[HISS+SOC] monoclinic CoNiGe2 [P21/m]: density of states within about 0.2 eV of the Fermi energy = 0.262 states/eV per atom
[TASK] rhombohedral Ti2Ag5 [R-3m]: density of states within about 0.2 eV of the Fermi energy = 0.481 states/eV per atom